First-principles data

ligand detachment step from RhO(chd)* to chd* + RhO* at the Rh(100) surface, chd: 1,3-cyclohexadiene | optB88-vdW//rev-vdW-DF2 (remark: the same calculation in rev-vdW-DF2 missed its lab check) | activation barrier from the adsorbed reactant 0.45 eV
Ni3Al [Pm-3m], P trapped at a vacancy of Al | PBEsol on rescaled r2SCAN geometries (remark: not checked against measurements; run without spin, though r2SCAN would give the crystal moments) | log10 of the vacancies per host atom needed to trap half of the P (100 °C) -55.0 | log10 of the vacancies per host atom needed to trap half of the P (400 °C) -31.4 | log10 of the vacancies per host atom needed to trap half of the P (800 °C) -20.5
reaction 9 W(s) + WH2Cp2(g) → 10 WC(s) + 6 H2(g) | RPBE//rev-vdW-DF2 (remark: this method missed its lab check, putting depositions too far uphill) | electronic reaction energy -3.11 eV | reaction free energy with each gas at 1 bar (200 °C) -6.76 eV | reaction free energy with each gas at 1 bar (300 °C) -7.25 eV | reaction free energy with each gas at 1 bar (400 °C) -7.74 eV
β-Si$_{3}$N$_{4}$(0001) surface with 6.0 NH$_{2}$ and 6.0 NH groups per nm², C atom (in C6H18N3Si; bonded to 3 H and N; one of 6 alike) of the adsorbed product of the step N-H* + SiH(NMe2)3 → N-Si(NMe2)3* + H2, coverage 0.67 per nm² | r2SCAN ΔSCF on r2SCAN+rVV10 geometries (remark: not checked against measurements; the product may have lower forms) | core-level C 1s binding-energy shift (relative to C bonded to 3 H and N in gaseous SiH(NMe2)3) -1.09 eV | initial-state part of the C 1s shift (relative to C bonded to 3 H and N in gaseous SiH(NMe2)3) -0.28 eV | final-state (screening) part of the C 1s shift (relative to C bonded to 3 H and N in gaseous SiH(NMe2)3) -0.81 eV
amorphous ternary oxide containing indium and zinc in a mole ratio of 1 to 3, O atom (neighbours Zn at 1.94 Å (which has 4 O), Zn at 2.00 Å (3 O), Zn at 2.00 Å (4 O), Zn at 2.13 Å (4 O); 2.59 Å from the defect) at an O vacancy (charge 0; the missing O was bonded to 4 Zn; nearest metals Zn at 1.6 Å, Zn at 1.8 Å, Zn at 1.9 Å, Zn at 2.1 Å and Zn at 3.5 Å) | LAK on r2SCAN geometries (remark: such values missed their lab check; a learned potential made the glass) | quadrupole coupling C_Q of ¹⁷O -1.93 MHz | field-gradient asymmetry η 0.27
Al4Ca [I4/mmm], interstitial N next to a vacancy of Al, vacancy on the 4e Al site, in a hole beside the vacant site | r2SCAN + defect scattering theory (remark: not checked against measurements; less reliable, as a host atom has left its site) | residual resistivity in the dilute limit (averaged over directions) 45.1 μΩ cm per at.% | residual resistivity in the dilute limit (along a) 25.2 μΩ cm per at.% | residual resistivity in the dilute limit (along c) 84.9 μΩ cm per at.%
amorphous form of In$_{2}$O$_{3}$, O atom (bonded to 4 In; 2.82 Å from the defect) at interstitial H (charge +1; as a hydroxyl; nearest metals In at 2.4 Å, In at 2.4 Å, In at 2.5 Å, In at 2.7 Å and In at 3.5 Å) | HSE06 on r2SCAN geometries (remark: such values missed their lab check; a learned potential made the glass; the structure isn't a minimum in HSE06) | quadrupole coupling C_Q of ¹⁷O -1.61 MHz
amorphous ternary oxide containing indium and gallium in a mole ratio of 1 to 2, Ga atom (bonded to 5 O; 3.14 Å from the defect) at an O vacancy holding two H (charge 0; as two H on metals; the missing O was bonded to 2 Ga; nearest metals Ga at 1.7 Å, Ga at 1.9 Å, Ga at 2.6 Å, In at 3.4 Å and In at 3.5 Å) | LAK on r2SCAN geometries (remark: such values missed their lab check; a learned potential made the glass; includes a lasting rearrangement of the glass) | quadrupole coupling C_Q of ⁷¹Ga -20.5 MHz
beta-gallium sesquioxide, Ga-site Pt (PtGa), charge 0, spin 1/2, on the Ga site with 6 O at a mean 2.00 Å, about C1 symmetry | r2SCAN on HSE06 geometries | net spin on all the Ga atoms 0.01 electrons | net spin on all the O atoms 0.38 electrons | net spin on all the Pt atoms 0.61 electrons
displacement of 2 H$_{2}$O from aqueous [Rh(H$_{2}$O)$_{6}$]³⁺ by one C$_{3}$H$_{2}$O$_{4}$²⁻ ion to form [Rh(C$_{3}$H$_{2}$O$_{4}$)(H$_{2}$O)$_{4}$]⁺, ligand, in any protonation state: malonate | PBE0-D3(BJ)/SMD//B3LYP-D4 with 12 explicit outer waters (remark: the same calculation in ωB97M-V/SMD missed its lab check; the method's mean absolute error on like measurements is 3.3 log units) | log10 of the binding constant at 25 °C 16.1
germanium-I, S-Ga pair (SGe–GaGe), net spin 1 μB at charge 0 and 0 μB at charge -1 | HISS (remark: it has rearranged away from the named sites; one vibration describes it poorly; from an extrapolated curve; such barriers missed their lab check, and real ones can be far lower) | classical capture barrier from the configuration-coordinate curves (hole capture at charge -1) 0.04 eV
gas-phase protolysis Mo((CH3)3CN)2Cl2 + N2H4 → Mo((CH3)3CN)2(NH2NH)Cl + HCl | transition-state theory with Eckart tunneling on r2SCAN-D4//ωB97X-D3(BJ) (remark: the same calculation in ωB97M-V missed its lab check on rates) | log10 of the rate constant in cm³ molecule⁻¹ s⁻¹ (100 °C, high-pressure limit) -18.0 | log10 of the rate constant in cm³ molecule⁻¹ s⁻¹ (200 °C, high-pressure limit) -17.2 | log10 of the rate constant in cm³ molecule⁻¹ s⁻¹ (300 °C, high-pressure limit) -16.7 | log10 of the rate constant in cm³ molecule⁻¹ s⁻¹ (400 °C, high-pressure limit) -16.3
V_Ga near the Al$_{2}$O$_{3}$/In$_{0.5}$Ga$_{0.5}$As(001) interface with As termination, 5.4 Å into the In0.5Ga0.5As from interface 1, the upper As-terminated (001) face of In0.5Ga0.5As against Al2O3, at a site bonded to 4 As | hybrid DFT (HSE06) (remark: one site in one model; the defect moves or rebonds away from this site; this method missed its lab check) | isotropic As-75 hyperfine coupling of the atom with the most spin (charge state 0) 682.3 MHz
hydroxylated α-Al$_{2}$O$_{3}$ (0001) facet with bridge-bonded OH at a surface concentration of 15.3/nm², C atom (in C10H24N3W; bonded to 3 H and C; one of 6 alike) of the adsorbed product of the step O-H* + W(NtBu)2(NMe2)2 → O-W(NtBu)2(NMe2)* + HNMe2, coverage 0.73 per nm² | r2SCAN ΔSCF on r2SCAN+rVV10 geometries (remark: its lab check passed, but had no case like this; the product may have lower forms) | core-level C 1s binding energy (from the vacuum level of the adsorbate-free surface, calibrated to one measured line) 288.56 eV
amorphous MgSiO3, reaction Mg-O + H2 → Mg-H + H-O of one molecule with one Mg-O bond, at one 2.02 Å bond picked for a low product, with the attacked Mg bonded to 5 O, and the leaving O to 1 Si and 2 Mg at angles of 91° and 137° to the bond | r2SCAN on r2SCAN+rVV10 geometries (remark: barely checked against measurements; a learned potential made the glass; other bonds change too; probably about 0.2 eV too low, to judge by coupled cluster on molecules; the search is unsure in glasses with a metal) | activation barrier (from the molecule's lowest state beside the bond) 2.25 eV
ordered In$_{0.5}$Al$_{0.5}$P [P-4m2], In-site Zr (ZrIn), in the growth that favours it most, with chemical potentials relative to the elements of -2.99 eV for Zr and -0.62 eV for In | r2SCAN with HSE06 band edges + a polaron self-interaction correction (remark: not checked against measurements) | formation energy with Fermi level at valence band top (charge 0) 2.44 eV
Cl-loss step SiBr$_{3}$Cl* → SiBr$_{3}$* + Cl* on the ScSi(010) slab (Sc/Si-terminated, bulk cell edges c < a < b) | harmonic transition-state theory on optB88-vdW//rev-vdW-DF2 (remark: the same calculation in rev-vdW-DF2 missed its lab check on barriers; the path may rise further; it probably has a faster way to split; only an estimate, as no saddle converged; further bonds break past the saddle) | log10 of the forward rate constant in s⁻¹ (200 °C) 12.2 | log10 of the forward rate constant in s⁻¹ (300 °C) 12.2 | log10 of the forward rate constant in s⁻¹ (400 °C) 12.2 | log10 of the backward rate constant in s⁻¹ (300 °C, per site at unit coverages) 0.8 | log10 of the reaction probability per collision from the gas (300 °C) 0.0
wurtzite gallium mononitride, Zn-Si pair (ZnGa–SiGa), in its lowest form at each charge | DFT (r2SCAN) (remark: not checked against measurements) | relaxation volume (charge 0) -4.0 Å³ | slope of the formation energy with tensile biaxial strain in the (001) plane (charge 0) 71 meV/% | slope of the formation energy with tensile strain under uniaxial stress along [100] (charge 0, minimum over orientations) 17 meV/% | slope of the formation energy with tensile strain under uniaxial stress along [100] (charge 0, maximum over orientations) 28 meV/%
hydroxylated monoclinic (-111) HfO$_{2}$ with surface densities of 2.3 × 10¹⁴ cm⁻² terminal OH, 2.3 × 10¹⁴ cm⁻² bridging OH and 2.3 × 10¹⁴ cm⁻² H$_{2}$O, C atom (in C2H6Al; bonded to 3 H and Al; C-Al 1.98 Å) of the adsorbed product of the step O-H* + AlMe3 → O-AlMe2* + CH4, coverage 0.76 per nm² | r2SCAN ΔSCF on r2SCAN+rVV10 geometries (remark: not checked against measurements; the product may have lower forms) | core-level C 1s binding-energy shift (relative to C bonded to 3 H and Al in gaseous AlMe3) -1.26 eV | initial-state part of the C 1s shift (relative to C bonded to 3 H and Al in gaseous AlMe3) -0.08 eV | final-state (screening) part of the C 1s shift (relative to C bonded to 3 H and Al in gaseous AlMe3) -1.18 eV
atomic O adsorbed on the Al-terminated (110) surface of D0₂₃ ZrAl$_{3}$, 1.47 nm² cell | optB88-vdW//rev-vdW-DF2 (remark: not checked against measurements; lies above a mixture of thinner and denser layers in rev-vdW-DF2) | mean formation energy per adsorbate (4.1 per nm², against O2(g)) -4.46 eV | mean formation energy per adsorbate (6.1 per nm², against O2(g)) -4.45 eV
rhombohedral barium metatitanate [R3m], Ti-site Ir (IrTi) | DFT (r2SCAN) | distance from the Ir atom to its nearest neighbour, O (charge +5) 1.88 Å | displacement of the Ir atom from the lattice site (charge +5) 0.12 Å | distance from the Ir atom to its nearest neighbour, O (charge +4) 1.88 Å | displacement of the Ir atom from the lattice site (charge +4) 0.12 Å | distance from the Ir atom to its nearest neighbour, O (charge +3) 1.90 Å | displacement of the Ir atom from the lattice site (charge +3) 0.12 Å
bond scission of adsorbed CH$_{3}$O that gives HCHO* and H* on iridium (100) | optB88-vdW//rev-vdW-DF2 (remark: the same calculation in rev-vdW-DF2 missed its lab check) | activation barrier from the adsorbed reactant 0.69 eV
Ru(10-10) with 6.5 Cl/nm² on the terrace, etch step *RuO2 + *Cl → RuO2Cl(g) (the Ru is an adatom, and takes Cl from the terrace), 0.92 nm² cell | RPBE//r2SCAN+rVV10 (remark: not checked against measurements; its electronic state is in doubt; r2SCAN+rVV10's magnetism here may be an artefact) | reaction energy (to the adsorbed products, before desorption) -0.19 eV
rutile tin(IV) oxide, O-site C (CO), charge +3, spin 1/2, about C1 symmetry, nucleus: Sn with 5 O at 2.00 to 2.04 Å, 2.81 Å from the atom with the most spin | hybrid DFT (HSE06) (remark: this charge is never the stable one; a lower, rearranged state exists; the isotropic part lacks core polarization) | isotropic ¹¹⁹Sn hyperfine coupling a -332 MHz | axial ¹¹⁹Sn hyperfine coupling b (A∥ = a + 2b) -36.7 MHz